Computed values

When Pt substituting for In (PtIn) in ZnInGaO₄ [No. 160] is calculated with r2SCAN (remark: the spin is unsure), the number of unpaired electrons (q = +1) is 0.0 and the number of unpaired electrons (q = 0) is 1. When the reaction CH3OH* → CH2OH* + H* on Mo(110) precovered with 10.7 F per nm² (1.12 nm² cell) is calculated with RPBE//rev-vdW-DF2 (remark: the layer rearranges into a lower form than its reference; the layer has a lower arrangement that the search missed; the barrier may be too high, as the path starts above the reactants' lowest state; counts from the reactant's rearranged layer; the top may be too high, as its layer is in a higher form than the reactant's), the activation barrier relative to the adsorbed reactant is 1.35 eV. When the reaction cyclo[C(C(C)(CH3))CHCHC(CO)CHCH]* + O* → cyclo[C(C(C)(CH2))CHCHC(CO)CHCH]* + OH* on Ru(10-11) is calculated with rev-vdW-DF2 (remark: this method missed its lab check), the Ea relative to separately adsorbed reactants is 1.21 eV. We ran r2SCAN+rVV10 on a surface O atom (bonded to Si, and to Al of the adsorbate; 1.7 Å below the adsorbate-free surface's top heavy atom) beside reacted AlCl3 (split into AlCl2 (on O) and Cl (on Si)) on dried amorphous SiO2, with strained, exposed Si and 1.4 free OH per nm² (coverage 0.69 per nm²) (remark: one small patch, and a learned potential made the glass; the surface is metastable, as it has a lower form; other products may be lower) and found that its d(O–Si) is 1.60 Å and its surface–adsorbate O–Al bond length is 1.73 Å. When As on Hf's site in HfO2 [Pca21] is calculated with HSE06 (remark: the host's gap may be too narrow; this method missed its lab check), the (+/-) CTL above the VBM is 2.55 eV and the (+/-) CTL below the CBM is 3.53 eV. We ran rev-vdW-DF2 on r2SCAN+rVV10 geometries on the reaction B-N + NH3 → B-NH2 + H-N of one molecule with one B-N bond in amorphous sp² network of BN (one bond selected for low TS and product energies, r = 1.51 Å, CN(attacked B) = 3 N, CN(leaving N) = 3 B, angles to the bond at the leaving atom 105° and 135°) (remark: not checked against measurements; the glass is a bond-switching model; the molecule is no longer intact at the start) and found that its energy of the pre-reaction complex relative to the gas-phase molecule and the bare glass is -1.11 eV. We ran ωB97M-V//r2SCAN+rVV10 on octafluorocyclobutane adsorbed on Si(110), with one H on each top Si atom (molecular adsorption, coverage 0.80 nm⁻²) (remark: not checked against measurements) and found that its binding energy to the surface (negative if bound) is -0.31 eV. We ran r2SCAN + one-dimensional multiphonon theory with HSE06 coupling on P substituting for O (PO) in corundum (Al₂O₃) (total magnetic moment 1 μB for q = +4 and 0 μB for q = +3) (remark: it has rearranged away from the named sites; an unsure charge correction; other routes probably dominate; the repulsion is overstated; such values missed their lab check badly, and real capture can be far faster) and found that its σp(T = 300 K) for direct multiphonon capture of a hole at a defect of charge +3 is 2e-24 cm². When a 4-atom iron nucleus on the surface of monolayer MoS₂ (most stable isomer not lying flat on the surface) is calculated with r2SCAN+rVV10, the d_min(Fe-Fe) in the cluster is 2.34 Å, the shortest bond length to surface S is 2.17 Å, the cluster net charge from Bader analysis is 1.63 e, the net spin magnetization of the cluster by Hirshfeld partitioning is 11.2 μ_B and the E_adh, frozen free-cluster reference (positive = bound) is 3.53 eV.